DFT results

Crystal, Space group, Functional, Result
MnRh5In4, P4/mmm, DFT (r2SCAN), bulk modulus 173 GPa
CrP5O15, P21/m, r2SCAN+U+rVV10, E_VBM − E_VBM(opposite spin) 0.00 eV; opposite-spin conduction band edge above the CBM 0.00 eV